Calculated properties

Task: estimate the r²SCAN result for cubic tungsten dioxide in Fm$\bar{3}$m.
Answer: density of states within about 0.2 eV of the Fermi level 1.535 states/eV per atom, mean Fermi velocity 1.925 10⁵ m/s, Drude plasma energy (mean over directions) 4.574 eV and resistivity times mean free path, ρλ (mean over directions) 5.316 10⁻¹⁶ Ω m²

Q: What does LDA give for La2AuAg3 in Pmm2 (at 1 GPa)?
A: The density of states within about 0.2 eV of the Fermi level is 0.834 states/eV per atom.

Task: estimate the r²SCAN result for Ti3In in P4/mmm.
Answer: density of states within about 0.2 eV of the Fermi level 0.904 states/eV per atom, mean Fermi velocity 2.656 10⁵ m/s, Drude plasma energy (mean over directions) 3.756 eV, Drude plasma energy (in the basal plane) 3.990 eV, Drude plasma energy (along c) 3.238 eV and resistivity times mean free path, ρλ (mean over directions) 13.03 10⁻¹⁶ Ω m²

Task: estimate the r²SCAN result for rhombohedral SnIrF$_{6}$ in R$\bar{3}$.
Answer: density of states within about 0.2 eV of the Fermi level 0.559 states/eV per atom, shear modulus (Hill average) 15.95 GPa, Young's modulus (Hill average) 40.59 GPa, elastic constant C11 42.56 GPa, elastic constant C12 11.75 GPa and elastic constant C13 30.13 GPa